Crystal	Symmetry	Case	Method	Remark	Result
vacancy-compensated Gd-doped HfO$_{2}$ in the antipolar Pbca structure, 6.25% Gd on cation sites, 1.56% V_O on O sites	-	0% biaxial strain relative to the polar phase's (001) plane, lowest-energy orientation for this phase, one Hf$_{30}$Gd$_{2}$O$_{63}$ SQS cell	HSE06 on r2SCAN+rVV10 geometries	not checked against measurements; 4f levels left out	highest occupied state relative to that of the polar Pca2_1 film (anion alignment) -0.11 eV; conduction band minimum relative to that of the polar Pca21 film (aligned at the anions) 0.59 eV
gaseous 1,1-dimethylhydrazine (Me2NNH2)	-	C atom (bonded to 3 H and N; one of 2 alike), isolated molecule	CCSD(T) with a fixed core hole on r2SCAN+rVV10 geometries	-	C 1s core-level shift with respect to C bound to 4 H atoms in gaseous CH$_{4}$ 0.45 eV
bare α-Al$_{2}$O$_{3}$(0001) slab	-	ordered monolayer of the thiol C7H8S (R-SH → RS* + H*, R = benzyl, H* on a surface anion), grafting density 5.11 molecules/nm², 2 per simulation cell	BEEF-vdW on rev-vdW-DF2 geometries	not checked against measurements	reaction energy per molecule relative to the uncoated surface and gas-phase molecules (negative = favorable) -1.41 eV
α-cristobalite SiO$_{2}$(101) with a single-silanol density of 4.9 nm⁻²	-	band of the Si-O stretch of OH bonded to Si (the lower in wavenumber of 2 such; one mode per cell) at the reacting site after the step Mg-O-H* + Hf(NMe2)4 → Mg-O-Hf(NMe2)3* + HNMe2 (earlier: MgCp2 binds at O-H and loses Cp as CpH, then H2O replaces the grafted group's Cp with OH, releasing CpH), 1.6 nm² per periodic cell	DFT-PBEsol	not checked against measurements; the product may have lower forms	IR intensity per cell with the field normal to the surface 54 km/mol
4H-silicon carbide	No. 186	complex formed by a Be substitutional on Si and a vanadium substitutional on Si, lowest-energy configuration for each charge state	DD-r2SCAN	not checked against measurements	lowest eigenvalue of the elastic dipole tensor in charge state 0 (positive for lattice expansion) -0.3 eV; second-largest principal component of the elastic dipole tensor for charge state 0 (positive if the defect expands the lattice) 2.9 eV; maximum eigenvalue of the elastic dipole tensor P$_{ij}$ for q = 0 (positive = expansive) 4.7 eV
bare (0001)-oriented Ru	-	band of the antisymmetric W-F stretch of F bonded to Ru and W (the lower in wavenumber of 2 such; one mode per cell) at the reacting site before the step WF5* → WF4* + F* (earlier: WF6 dissociates at its bond to F), 1.0 nm² per periodic cell	rev-vdW-DF2	not checked against measurements	IR intensity per cell with the field normal to the surface 0.1 km/mol
amorphous In-Ga oxide (In:Ga = 1:2)	-	O atom (bonded to 3 Ga; 2.59 Å from the defect) at interstitial H (charge +1; as a hydroxyl; nearest metals Ga at 2.3 Å, Ga at 2.7 Å, In at 2.7 Å, Ga at 2.8 Å and Ga at 2.9 Å)	LAK on r2SCAN geometries	such values missed their lab check; a learned potential made the glass; includes a lasting rearrangement of the glass	NQCC C_Q for ¹⁷O 4.03 MHz
reaction Mo(CH2CHCH2)Cp(CO)2* → Mo(cyclo[CCHCHCHCH])(CH2CHCH2)(CO)2* + H* on Mo(321) precovered with 6.6 CO per nm²	-	slab cell with a surface area of 1.67 nm²	harmonic transition-state theory on optB88-vdW//rev-vdW-DF2	the same calculation in rev-vdW-DF2 missed its lab check on clean surfaces' barriers; an adsorbate's ring lies on the surface, and has nearly left its metal; the barrier may be far too high, as the path may not begin at the reactant's lowest pose; the barrier may be too low, as DFT didn't follow the whole path; may be too fast, as any rise to the separated fragments isn't counted	200 °C forward rate constant, log10(k/s⁻¹) -2.0; 300 °C forward rate constant, log10(k/s⁻¹) 0.8; 400 °C forward rate constant, log10(k/s⁻¹) 2.8
rutile tin dioxide	-	Rh substitutional on Sn, charge 0, spin 1/2, about D2h symmetry, nucleus: Sn with 6 O at 2.06 to 2.07 Å, 3.18 Å from the atom with the most spin, mean of 2 alike	DD-PBE0 on HSE06 geometries	-	∫(ρ↑ − ρ↓) dV over the atom's Voronoi cell -0.001 electrons
(111) surface of SrF$_{2}$	-	ligand transfer F* + AlCl(CH3)2 → CH3* + AlFCl(CH3), which hands CH3 to a top Sr atom (originally bonded to 7 F), 1.29 nm² slab cell	ωB97M-V//r2SCAN+rVV10	r2SCAN+rVV10 missed its lab check on barriers; a higher saddle may lie on the way	intrinsic barrier from the adsorbed state 2.47 eV; transition-state energy relative to the separated reactants 0.53 eV; reverse activation energy from the adsorbed products 1.46 eV; overall activation barrier including product desorption (maximum energy increase from any state to a subsequent one) 3.13 eV
HfO$_{2}$ in the polar orthorhombic Pca2₁ phase with La on 6.25% of the cation sublattice, layered by filling adjacent cation planes ⊥ b in turn, and charge-compensating vacancies on 1.56% of O sites	-	σ = 0, Hf$_{30}$La$_{2}$O$_{63}$ cell, lowest unconstrained +P → −P path found for 32 f.u.	DFT-PBEsol	not checked against measurements	barrier height for polarization switching 47.2 meV per formula unit
the second intermediate in the aqueous cleavage of the Si-C bond of SiF3-CH2CH2SiH3 (a cluster model of SiC or SiCO) by HF2⁻	-	3 further explicit waters, etchant at 1 mol/L, associative path; at this point: adduct	ωB97M-V/SMD//B3LYP-D4	-	bond order (Wiberg) of the Si–C linkage to the departing fragment 0.68; intrinsic atomic orbital (IAO) charge on the Si center 1.90 e; partial charge on the leaving carbon from intrinsic atomic orbital analysis -0.71 e
InN (indium nitride)	No. 186	wurtzite, uniaxial tension along [0001], all other stress components relaxed	DFT (r2SCAN)	-	ε$_{trans}$ along [2$\bar{1}$$\bar{1}$0] at ε$_{axial}$ = +20% -1.8 %
AlN(10$\bar{1}$0) surface with one OH bonded to each topmost Al atom and one H to each topmost N atom	-	reaction O-H* + ZnEt2 → O-ZnEt* + C2H6 (first ligand exchange), A$_{cell}$ = 0.93 nm²	rev-vdW-DF2//r2SCAN+rVV10	not checked against measurements	energy change on reactant adsorption (adsorbed minus separated) -0.69 eV; overall reaction energy ΔE (isolated reactants → isolated products) -1.30 eV; net energy change for adsorption plus surface reaction, starting from separated reactants and excluding product desorption -1.55 eV; energy change on desorption of the product molecule (adsorbed → gas) 0.25 eV
N vacancy near the interface of Si$_{3}$N$_{4}$ deposited on the polar faces of Al$_{0.25}$Ga$_{0.75}$N	-	1.2 Å into amorphous Si$_{3}$N$_{4}$ from interface 1 (metal-polar Al$_{0.25}$Ga$_{0.75}$N(0001)/Si$_{3}$N$_{4}$)	hybrid DFT (HSE06)	one site in one model; a metastable level; the glass itself may hold the carrier; this method missed its lab check	Fermi level position above the Al$_{0.25}$Ga$_{0.75}$N VBM where the stable charge state changes between +2 and +1 0.72 eV
Hf$_{0.5}$Zr$_{0.5}$O$_{2}$:Li (6.25 cat%) in the monoclinic P21/c phase with compensating V_O on 4.69% of sites	-	cell and ions relaxed to zero stress, single Hf$_{15}$Zr$_{15}$Li$_{2}$O$_{61}$ SQS cell	HSE06 on r2SCAN+rVV10 geometries	not checked against measurements; the polar phase is strongly distorted	relative energy with respect to the ferroelectric Pca2_1 phase -56.2 meV per formula unit